DFT results

Cd2Zn8S8TeSe in #6 | LDA | orientationally averaged effective hole mass (harmonic average): 0.292 m₀
GeTiO3 in #148 | rev-vdW-DF2 | orientationally averaged effective hole mass (harmonic average): 0.623 m₀
Cu2InAlO4 in C2/m | PBEsol (remark: doubtful) | orientationally averaged effective hole mass (harmonic average): 2.953 m₀
BiSbSe3 in #160 | GLLB-SC (remark: doubtful: the gap is so narrow that the bands may be inverted) | orientationally averaged effective hole mass (harmonic average): 0.111 m₀
Sn2SSe3 in Pc, sheet, 2 layers | rev-vdW-DF2 | orientationally averaged effective hole mass (harmonic average): 0.381 m₀
scandium(III) chloride in #148 | r2SCAN+rVV10 | orientationally averaged effective hole mass (harmonic average): 1.640 m₀
indium gallium selenide In3GaSe4 in #6, nanosheet, 2 layers | r2SCAN+D3(BJ) | orientationally averaged effective hole mass (harmonic average): 2.368 m₀
Rb2SnBr3I3 in #42 | PBEsol (remark: doubtful: the gap is so narrow that the bands may be inverted) | orientationally averaged effective hole mass (harmonic average): 0.629 m₀
Al2AsSb in #160 | WC | orientationally averaged effective hole mass (harmonic average): 0.208 m₀
GaIn2P2As in #8 | PBEsol | orientationally averaged effective hole mass (harmonic average): 0.084 m₀ | Hill shear modulus: 34.65 GPa | polycrystalline Young's modulus (Hill): 88.73 GPa | highest phonon frequency at q = 0 for the cell used in the calculation: 334.4 cm⁻¹ | Poisson's ratio from the Hill-averaged bulk and shear moduli: 0.280 | Vickers hardness (empirical model): 5.233 GPa
2H-MoTe2 in P63/mmc | LDA | orientationally averaged effective hole mass (harmonic average): 1.548 m₀
Mo2S3Se in #11 | GLLB-SC | orientationally averaged effective hole mass (harmonic average): 0.856 m₀